First-principles data

r2SCAN meta-GGA gives the nickel phosphide NiP<sub>4</sub> (P2<sub>1</sub>/c) an interband contribution to ε<sub>2</sub> at 3 eV of 14 and an interband contribution to ε<sub>2</sub> at 5 eV of 16.